DFT results

| compound | space group | case | functional | result |
|---|---|---|---|---|
| AlGa2N2P | Imm2 | - | SevenNet-l3i5 (machine-learned potential) | formation energy -0.4 eV per atom |
| Pd4Au | Immm | - | r2SCAN | volume 15 Å³ per atom |
| Ca2ZnSi | Fm-3m | - | PBEsol | formation energy -0.4 eV per atom |
| AgCu | R-3m | -0.75% uniaxial strain along [0001] | r2SCAN | volume 15 Å³ per atom |
| chromium pentafluoride | C2/m | same cell size and shape as MoF5 | HSE06+D3(BJ) | theoretical band gap 3.0 eV |
| BaMg2Au2 | I4/mmm | - | PET-OMAD-S (machine-learned potential) | elastic constant C44 21.33 GPa; Poisson's ratio (Hill average) 0.338; longitudinal speed of sound in a polycrystal 3.034 km/s; transverse speed of sound in a polycrystal 1.502 km/s; elastic Debye temperature 172.9 K |
| HgTe | P3221 | - | LDA | median energy of the optical transitions 2.216 eV |
| CdZn2Sr3Ba3Ge3 | Imm2 | - | PBEsol | formation energy -0.4 eV per atom |